Q: What does r²SCAN, from the Fermi surface give for L12 TiRh3?
A: The mean plasma frequency is 6.08 eV.

Task: estimate the DFT (r2SCAN) result for K4ZrTe3Se (Pnma).
Answer: total magnetic moment per atom 0.00 μB/atom

Q: What does DFT (r2SCAN) give for BaSrNb2O6 (P4/mmm)?
A: The minimum principal-axis plasma energy ħω_p,min is 4.62 eV, the solar absorptance αs (flat surface) is 36 %, the −ε1/ε2 at 633 nm is 4.24, the optical reflectance for 633 nm light is 79 %, the T_vis (daylight, 10 nm thick film) is 97 % and the absolute reflectance anisotropy between polarizations at 633 nm is 3 points.

Q: What does r²SCAN, from the optical spectrum give for LiCaSn4 (P4/mmm)?
A: The ωp,intra is 6.10 eV.

Task: estimate the hybrid DFT (HSE06) result for Cr2SeSCl2 (Pmm2).
Answer: theoretical energy gap 1.36 eV

Task: estimate the DFT (r2SCAN) result for BaHoNi2O6 (R3) (remark: 4f moments left out).
Answer: total magnetic moment per atom 0.10 μB/atom

Q: What does r²SCAN, from the optical spectrum give for CaTaN2 (P63/mmc)?
A: The ωp,intra is 3.43 eV.

Task: estimate the DFT-PBEsol result for YSc2S3 (P6_3/mmc).
Answer: Allen–Dynes logarithmic average frequency 20.8 meV, λL (clean limit) 61 nm, ξ0 (clean limit) 275 nm, relative width of the superconducting gap distribution on the Fermi surface 42 % and product λ⟨ω²⟩ of EPC constant and mean square phonon frequency 294 meV²

Task: estimate the DFT (r2SCAN) result for Mn4AsP3 (Pm).
Answer: D_calc 5.73 g/cm^3, decomposition energy ΔEd (compound minus competing phases) 35 meV/atom, cohesive energy (E_coh) 3.74 eV per atom and N(EF) 0.38 per eV per atom

Task: estimate the DFT (r2SCAN) result for NbOCl2 (Pmn2_1).
Answer: enthalpy of formation -2.08 eV per atom
In experiments on NbOCl2 (C2), the formation enthalpy is -185.1 kcal/mol (298 K).

Q: What does DFT (r2SCAN) give for YB3O6 (P63/m)?
A: The theoretical energy gap is 4.86 eV.

Q: What does DFT-PBE give for D022 TaGa3 (wavelength: 633, thickness: 10)?
A: The minimum principal-axis plasma energy ħω_p,min is 2.76 eV, the lowest plasmon excitation energy is 15.12 eV, the optical reflectance for 633 nm light is 55 %, the −ε1/ε2 at 633 nm is 0.00, the CIE L* is 81 and the color coordinate a* is -1.

Q: What does r²SCAN+rVV10 give for Mg2SbI (R-3m)?
A: The me* is 0.48 m0.

Task: estimate the DFT (r2SCAN) result for PbZrSe3 (Pnma).
Answer: D_calc 6.70 g/cm^3, decomposition energy ΔEd (compound minus competing phases) 66 meV/atom and cohesive energy (E_coh) 4.37 eV per atom

Task: estimate the DFT (r2SCAN) result for KLa2CuSeS3 (Cmcm).
Answer: D_calc 4.31 g/cm^3, decomposition energy ΔEd (compound minus competing phases) 3 meV/atom and cohesive energy (E_coh) 4.92 eV per atom

Q: What does DD-RSH-CAM give for CaAl2P2 (P6_3/mmc)?
A: The theoretical energy gap is 0.92 eV.